DFT results

Q: What does r²SCAN give for a vacant O site neighboring Sc substituting for Hf in monoclinic HfO2 (#14) (O site surrounded by 4 Hf atoms averaging 2.20 Å away, m_tot(q = 0) = 1 μB, m_tot(q = -1) = 0 μB, q = 0 not in its ground-state configuration) (remark: such energies were too low in their lab check)?
A: The vertical emission energy for radiative electron capture at charge state 0 is 0.42 eV and the vertical electron photoionization energy of the defect in charge state -1 is 2.26 eV.